| crystal | symmetry | case | method | remark | result | lab value |
|---|---|---|---|---|---|---|
| rock-salt CdTe | Fm-3m | - | TM | - | reflectance at 589 nm 41.95 %; refractive index at 589 nm 4.544; extinction coefficient at 589 nm 0.758; refractive index at 193 nm 1.461; extinction coefficient at 193 nm 2.167 | CdTe (F-43m): refractive index 2.7 (at 3000 nm) |
| orthorhombic InAlO₃ | No. 36 | - | HSE06+BSE | - | reflectance at 589 nm 9.582 %; refractive index at 589 nm 1.897 | - |
| Sc3RhNi2Si2Ge | Pm | - | PBEsol | - | reflectance at 589 nm 47.05 %; refractive index at 589 nm 3.320; extinction coefficient at 589 nm 2.533; refractive index at 193 nm 1.678; extinction coefficient at 193 nm 2.025 | - |
| trigonal Cs₂RbNa₁₅As₆ | No. 157 | - | PBEsol | - | reflectance at 589 nm 34.69 %; refractive index at 589 nm 2.987; extinction coefficient at 589 nm 1.548; refractive index at 193 nm 0.699; extinction coefficient at 193 nm 1.170 | - |
| tetragonal Sr₄SnS₅ | No. 87 | - | HSE06 | doubtful | reflectance at 589 nm 30.24 %; refractive index at 589 nm 3.429; extinction coefficient at 589 nm 0.216 | - |
| triclinic Zn₃AsPO₈ | No. 1 | - | HSE06+BSE | - | reflectance at 589 nm 8.624 %; refractive index at 589 nm 1.831 | - |
| tetragonal AgH₄WNS₄ | No. 82 | Ge_N, 1 out of 4 | rev-vdW-DF2 | - | reflectance at 589 nm 32.02 %; refractive index at 589 nm 3.413; extinction coefficient at 589 nm 0.781; refractive index at 193 nm 1.861; extinction coefficient at 193 nm 1.356 | - |
| orthorhombic IrSn₂Pb₂ | No. 30 | - | LAK | - | reflectance at 589 nm 58.52 %; refractive index at 193 nm 0.815; extinction coefficient at 193 nm 2.137 | - |
| chalcopyrite zinc silicon diarsenide | No. 122 | B_Si, 1 out of 8 | r²SCAN | - | reflectance at 589 nm 31.73 %; refractive index at 589 nm 3.578; extinction coefficient at 589 nm 0.072; refractive index at 193 nm 1.544; extinction coefficient at 193 nm 2.625 | - |
| AlB2-type YB2 | P6/mmm | Ta substituting for Y, 1 in 8 | WC | - | reflectance at 589 nm 35.59 %; refractive index at 589 nm 2.912; extinction coefficient at 589 nm 1.668; refractive index at 193 nm 2.373; extinction coefficient at 193 nm 1.635 | - |
| cubic Cd₃HgS₄ | No. 221 | - | PBEsol | - | reflectance at 589 nm 31.64 %; refractive index at 589 nm 3.546; refractive index at 193 nm 1.309; extinction coefficient at 193 nm 1.861 | - |
| trigonal Sc₂In₃AlN₆ | No. 157 | O_N (next to 3 In and 1 Sc), 16.7% O-doped | SCAN | - | reflectance at 589 nm 13.06 %; refractive index at 589 nm 2.080; extinction coefficient at 589 nm 0.289; refractive index at 193 nm 2.119; extinction coefficient at 193 nm 1.672 | - |
| monoclinic Ag₅Sn | No. 12 | - | r²SCAN | - | reflectance at 589 nm 74.07 %; refractive index at 589 nm 1.590; extinction coefficient at 589 nm 4.221; extinction coefficient at 193 nm 1.429 | - |
| rhombohedral AuAgF₆ | No. 148 | Cd_Au, 1 out of 4 | PBEsol | doubtful | reflectance at 589 nm 36.87 %; refractive index at 589 nm 1.126; extinction coefficient at 589 nm 1.617; extinction coefficient at 193 nm 0.544 | - |
| trigonal SrRu₂O₆ | No. 162 | Al_O, 16.7% Al-doped | HLE17 | - | reflectance at 589 nm 27.35 %; refractive index at 589 nm 1.536; extinction coefficient at 589 nm 1.423; refractive index at 193 nm 1.610; extinction coefficient at 193 nm 1.024 | - |
| tetragonal YCu₄AlGa | No. 119 | - | mBEEF | - | reflectance at 589 nm 55.48 %; refractive index at 193 nm 1.039; extinction coefficient at 193 nm 1.976 | - |